Relaxed structures from a DFT study of CH3O adsorbed on Ru(0001) precovered with 2.9 PF3 per nm²

They can include metastable forms and reference structures, such as a clean host or a free molecule. Learned potentials proposed many of the starting structures, and made any amorphous part.

A slab (CF9H3OP3Ru64), relaxed in rev-vdW-DF2 with the first 32 atoms held:
81
Lattice="10.8425 0 0 -5.4212 9.3898 0 0 0 22.5" pbc="T T F"
Ru 0 1.565 6
Ru 2.711 1.565 6
Ru 5.421 1.565 6
Ru 8.132 1.565 6
Ru -1.355 3.912 6
Ru 1.355 3.912 6
Ru 4.066 3.912 6
Ru 6.777 3.912 6
Ru -2.711 6.26 6
Ru 0 6.26 6
Ru 2.711 6.26 6
Ru 5.421 6.26 6
Ru -4.066 8.607 6
Ru -1.355 8.607 6
Ru 1.355 8.607 6
Ru 4.066 8.607 6
Ru 1.355 0.783 8.138
Ru 4.066 0.783 8.138
Ru 6.777 0.783 8.138
Ru 9.487 0.783 8.138
Ru 0 3.13 8.138
Ru 2.711 3.13 8.138
Ru 5.421 3.13 8.138
Ru 8.132 3.13 8.138
Ru -1.355 5.477 8.138
Ru 1.355 5.477 8.138
Ru 4.066 5.477 8.138
Ru 6.777 5.477 8.138
Ru -2.711 7.825 8.138
Ru 0 7.825 8.138
Ru 2.711 7.825 8.138
Ru 5.421 7.825 8.138
Ru -4.059 8.604 10.246
Ru 0.013 1.567 10.284
Ru 2.711 1.567 10.287
Ru 5.421 1.565 10.257
Ru 8.141 1.567 10.259
Ru -1.349 3.899 10.263
Ru 1.362 3.918 10.261
Ru 4.077 3.9 10.265
Ru 6.785 3.906 10.252
Ru -2.711 6.261 10.277
Ru 0.014 6.258 10.269
Ru 2.706 6.257 10.267
Ru 5.428 6.261 10.277
Ru -1.341 8.594 10.268
Ru 1.365 8.599 10.271
Ru 4.064 8.59 10.267
Ru 4.085 0.798 12.317
Ru 9.474 0.796 12.313
Ru 0.019 3.116 12.329
Ru 2.7 3.115 12.33
Ru 5.427 3.127 12.32
Ru 8.134 3.127 12.323
Ru 6.782 5.423 12.319
Ru 1.359 5.478 12.332
Ru 0.012 7.814 12.325
Ru 2.704 7.816 12.325
Ru -2.717 7.85 12.348
Ru 5.434 7.853 12.347
Ru 1.356 0.786 12.352
Ru 6.777 0.782 12.443
Ru -1.351 5.466 12.436
Ru 4.067 5.469 12.431
O -4.088 8.655 13.849
P 6.788 0.771 14.641
P -1.266 5.373 14.632
P 4.093 5.484 14.629
C -4.157 8.762 15.287
F 8.157 0.627 15.433
F -1.9 4.144 15.411
F 0.132 5.371 15.384
F 5.486 5.471 15.403
F 3.458 6.696 15.435
F 0.573 9.04 15.437
F 6.23 2.011 15.456
F 3.408 4.322 15.459
F -1.94 6.512 15.51
H -5.061 9.329 15.552
H -3.258 9.287 15.641
H -4.198 7.752 15.716

A slab (CF9H3OP3Ru64), relaxed in rev-vdW-DF2 with the first 32 atoms held:
81
Lattice="10.8425 0 0 -5.4212 9.3898 0 0 0 22.5" pbc="T T F"
Ru 0 1.565 6
Ru 2.711 1.565 6
Ru 5.421 1.565 6
Ru 8.132 1.565 6
Ru -1.355 3.912 6
Ru 1.355 3.912 6
Ru 4.066 3.912 6
Ru 6.777 3.912 6
Ru -2.711 6.26 6
Ru 0 6.26 6
Ru 2.711 6.26 6
Ru 5.421 6.26 6
Ru -4.066 8.607 6
Ru -1.355 8.607 6
Ru 1.355 8.607 6
Ru 4.066 8.607 6
Ru 1.355 0.783 8.138
Ru 4.066 0.783 8.138
Ru 6.777 0.783 8.138
Ru 9.487 0.783 8.138
Ru 0 3.13 8.138
Ru 2.711 3.13 8.138
Ru 5.421 3.13 8.138
Ru 8.132 3.13 8.138
Ru -1.355 5.477 8.138
Ru 1.355 5.477 8.138
Ru 4.066 5.477 8.138
Ru 6.777 5.477 8.138
Ru -2.711 7.825 8.138
Ru 0 7.825 8.138
Ru 2.711 7.825 8.138
Ru 5.421 7.825 8.138
Ru 6.794 3.919 10.248
Ru 0.023 6.266 10.25
Ru -4.059 8.606 10.245
Ru 0.012 1.567 10.29
Ru 2.716 1.575 10.27
Ru 5.432 1.561 10.256
Ru 8.128 1.56 10.268
Ru -1.354 3.9 10.263
Ru 1.356 3.915 10.282
Ru 4.067 3.913 10.267
Ru 2.716 6.247 10.271
Ru -2.707 6.263 10.275
Ru 5.415 6.253 10.278
Ru -1.348 8.59 10.283
Ru 1.355 8.61 10.27
Ru 4.08 8.603 10.27
Ru 4.098 0.781 12.311
Ru 6.774 0.784 12.321
Ru 9.462 0.821 12.32
Ru 0.011 3.113 12.328
Ru 2.69 3.142 12.329
Ru 8.145 3.108 12.325
Ru 1.365 5.457 12.332
Ru 4.059 5.475 12.326
Ru 6.764 5.458 12.316
Ru -0.003 7.841 12.325
Ru 5.451 7.825 12.345
Ru -2.72 7.851 12.344
Ru 1.365 0.788 12.357
Ru 5.429 3.136 12.445
Ru -1.346 5.472 12.433
Ru 2.704 7.827 12.44
O -4.022 8.654 13.851
P 5.37 3.084 14.641
P -1.412 5.522 14.626
P 2.608 7.802 14.636
C -3.908 8.743 15.288
F 4.376 2.093 15.389
F -2.815 5.444 15.377
F 2.198 6.475 15.403
F -0.866 6.783 15.425
F 1.631 8.78 15.412
F 6.665 2.706 15.473
F -0.677 4.418 15.491
F 4.984 4.385 15.464
F 3.902 8.118 15.502
H -2.91 9.133 15.537
H 0.735 0.032 15.66
H -4.045 7.739 15.713

A slab (CF9H3OP3Ru64), relaxed in rev-vdW-DF2 with the first 32 atoms held:
81
Lattice="10.8425 0 0 -5.4212 9.3898 0 0 0 22.5" pbc="T T F"
Ru 0 1.565 6
Ru 2.711 1.565 6
Ru 5.421 1.565 6
Ru 8.132 1.565 6
Ru -1.355 3.912 6
Ru 1.355 3.912 6
Ru 4.066 3.912 6
Ru 6.777 3.912 6
Ru -2.711 6.26 6
Ru 0 6.26 6
Ru 2.711 6.26 6
Ru 5.421 6.26 6
Ru -4.066 8.607 6
Ru -1.355 8.607 6
Ru 1.355 8.607 6
Ru 4.066 8.607 6
Ru 1.355 0.783 8.138
Ru 4.066 0.783 8.138
Ru 6.777 0.783 8.138
Ru 9.487 0.783 8.138
Ru 0 3.13 8.138
Ru 2.711 3.13 8.138
Ru 5.421 3.13 8.138
Ru 8.132 3.13 8.138
Ru -1.355 5.477 8.138
Ru 1.355 5.477 8.138
Ru 4.066 5.477 8.138
Ru 6.777 5.477 8.138
Ru -2.711 7.825 8.138
Ru 0 7.825 8.138
Ru 2.711 7.825 8.138
Ru 5.421 7.825 8.138
Ru 8.155 1.571 10.25
Ru 4.073 3.911 10.245
Ru -1.338 8.613 10.248
Ru 0.005 1.551 10.272
Ru 2.704 1.558 10.279
Ru 5.425 1.568 10.275
Ru -1.356 3.915 10.27
Ru 1.37 3.908 10.27
Ru 6.784 3.895 10.283
Ru -2.7 6.256 10.256
Ru -0.004 6.255 10.267
Ru 2.722 6.262 10.29
Ru 5.427 6.27 10.27
Ru -4.065 8.608 10.267
Ru 1.356 8.595 10.263
Ru 4.066 8.61 10.282
Ru 1.348 0.78 12.326
Ru 4.053 0.763 12.316
Ru 9.497 0.762 12.333
Ru 2.74 3.13 12.345
Ru 8.129 3.146 12.326
Ru 5.412 3.156 12.344
Ru -1.358 5.479 12.321
Ru 1.33 5.516 12.32
Ru 6.809 5.476 12.311
Ru 0.013 7.803 12.325
Ru 2.722 7.808 12.328
Ru 5.401 7.837 12.329
Ru 6.786 0.777 12.434
Ru -0.006 3.132 12.44
Ru 4.076 5.483 12.357
Ru -2.703 7.831 12.445
O 4.111 3.958 13.851
P 6.713 0.823 14.626
P -0.106 3.113 14.635
P -2.761 7.78 14.641
C 4.226 4.049 15.288
F 5.307 0.742 15.372
F -0.519 1.789 15.406
F 7.255 2.083 15.429
F -1.084 4.095 15.407
F -3.763 6.796 15.389
F 1.186 3.431 15.504
H 5.222 4.445 15.534
F -1.47 7.392 15.472
F -3.136 9.083 15.463
F 2.024 9.108 15.492
H 4.095 3.045 15.714
H 3.444 4.724 15.66

A slab (CF9H3OP3Ru64), relaxed in rev-vdW-DF2 with the first 32 atoms held:
81
Lattice="10.8425 0 0 -5.4212 9.3898 0 0 0 22.5" pbc="T T F"
Ru 0 1.565 6
Ru 2.711 1.565 6
Ru 5.421 1.565 6
Ru 8.132 1.565 6
Ru -1.355 3.912 6
Ru 1.355 3.912 6
Ru 4.066 3.912 6
Ru 6.777 3.912 6
Ru -2.711 6.26 6
Ru 0 6.26 6
Ru 2.711 6.26 6
Ru 5.421 6.26 6
Ru -4.066 8.607 6
Ru -1.355 8.607 6
Ru 1.355 8.607 6
Ru 4.066 8.607 6
Ru 1.355 0.783 8.138
Ru 4.066 0.783 8.138
Ru 6.777 0.783 8.138
Ru 9.487 0.783 8.138
Ru 0 3.13 8.138
Ru 2.711 3.13 8.138
Ru 5.421 3.13 8.138
Ru 8.132 3.13 8.138
Ru -1.355 5.477 8.138
Ru 1.355 5.477 8.138
Ru 4.066 5.477 8.138
Ru 6.777 5.477 8.138
Ru -2.711 7.825 8.138
Ru 0 7.825 8.138
Ru 2.711 7.825 8.138
Ru 5.421 7.825 8.138
Ru 0.007 1.569 10.277
Ru 2.731 1.568 10.251
Ru 5.419 1.559 10.278
Ru 8.134 1.573 10.269
Ru -1.346 3.901 10.269
Ru 1.353 3.905 10.273
Ru 4.066 3.914 10.263
Ru 6.799 3.913 10.252
Ru 5.421 6.247 10.28
Ru -2.712 6.261 10.267
Ru 0.017 6.262 10.256
Ru 2.717 6.253 10.287
Ru -4.061 8.602 10.262
Ru -1.354 8.604 10.268
Ru 1.356 8.6 10.268
Ru 4.083 8.604 10.253
Ru 4.073 0.75 12.328
Ru 6.798 0.749 12.337
Ru 9.451 0.776 12.338
Ru 0.003 3.139 12.327
Ru 2.699 3.152 12.324
Ru 8.146 3.151 12.325
Ru 1.372 5.462 12.324
Ru 4.065 5.493 12.328
Ru 6.774 5.493 12.326
Ru -2.708 7.829 12.321
Ru -0.025 7.828 12.322
Ru 2.723 7.849 12.344
Ru 5.447 7.778 12.324
Ru 1.378 0.791 12.434
Ru 5.42 3.143 12.44
Ru -1.349 5.481 12.449
O 2.712 9.37 13.873
P 1.35 0.734 14.63
P 5.305 3.233 14.633
P -1.31 5.504 14.647
C 2.705 9.322 15.312
F 3.923 3.527 15.357
F 6.163 4.293 15.443
F 0.015 5.915 15.421
F -4.766 8.905 15.381
F 2.701 0.711 15.459
F 0.637 1.884 15.458
F 5.703 1.969 15.508
F -1.598 4.175 15.463
F -2.296 6.444 15.457
H 3.541 8.694 15.648
H 1.749 8.895 15.647
H 8.238 0.955 15.701

A slab (CF9H3OP3Ru64), relaxed in rev-vdW-DF2 with the first 32 atoms held:
81
Lattice="10.8425 0 0 -5.4212 9.3898 0 0 0 22.5" pbc="T T F"
Ru 0 1.565 6
Ru 2.711 1.565 6
Ru 5.421 1.565 6
Ru 8.132 1.565 6
Ru -1.355 3.912 6
Ru 1.355 3.912 6
Ru 4.066 3.912 6
Ru 6.777 3.912 6
Ru -2.711 6.26 6
Ru 0 6.26 6
Ru 2.711 6.26 6
Ru 5.421 6.26 6
Ru -4.066 8.607 6
Ru -1.355 8.607 6
Ru 1.355 8.607 6
Ru 4.066 8.607 6
Ru 1.355 0.783 8.138
Ru 4.066 0.783 8.138
Ru 6.777 0.783 8.138
Ru 9.487 0.783 8.138
Ru 0 3.13 8.138
Ru 2.711 3.13 8.138
Ru 5.421 3.13 8.138
Ru 8.132 3.13 8.138
Ru -1.355 5.477 8.138
Ru 1.355 5.477 8.138
Ru 4.066 5.477 8.138
Ru 6.777 5.477 8.138
Ru -2.711 7.825 8.138
Ru 0 7.825 8.138
Ru 2.711 7.825 8.138
Ru 5.421 7.825 8.138
Ru 1.362 3.905 10.245
Ru -0.012 1.569 10.265
Ru 2.729 1.562 10.276
Ru 5.433 1.557 10.268
Ru 8.138 1.551 10.27
Ru -1.343 3.904 10.282
Ru 4.071 3.901 10.283
Ru 6.772 3.914 10.256
Ru -2.7 6.253 10.264
Ru 0.011 6.257 10.271
Ru 2.707 6.268 10.268
Ru 5.429 6.254 10.276
Ru -4.054 8.59 10.256
Ru -1.363 8.61 10.251
Ru 1.366 8.611 10.258
Ru 4.079 8.608 10.282
Ru 4.087 0.804 12.328
Ru 6.778 0.778 12.328
Ru 9.47 0.761 12.33
Ru 0.028 3.136 12.345
Ru 5.406 3.117 12.328
Ru -1.389 5.495 12.318
Ru 1.372 5.451 12.333
Ru 4.098 5.498 12.313
Ru 6.775 5.49 12.325
Ru -2.71 7.794 12.32
Ru 2.737 7.836 12.325
Ru 5.408 7.797 12.32
Ru 1.351 0.739 12.429
Ru 2.715 3.136 12.359
Ru 8.118 3.131 12.439
Ru -0.004 7.836 12.432
O 1.434 3.978 13.864
P 1.266 0.464 14.608
P 8.014 3.115 14.636
P 0.109 7.86 14.626
C 1.609 4.193 15.283
F -4.347 8.42 15.265
F 7.925 1.743 15.425
F 6.824 3.841 15.394
H 2.473 4.857 15.431
F 1.483 7.536 15.361
F -0.227 9.17 15.448
F 2.491 0.912 15.515
F 0.142 1.202 15.457
F -1.654 3.753 15.493
F -0.788 6.863 15.479
H 0.697 4.655 15.682
H 1.786 3.23 15.775
